At the HSE level, ZrC2 in P6/mmm, No. 191 (at the lattice parameters of ZrB2) shows a N(E) within ~0.2 eV of EF of 0.273 states/eV per atom and an average Fermi velocity of 9.383 10⁵ m/s.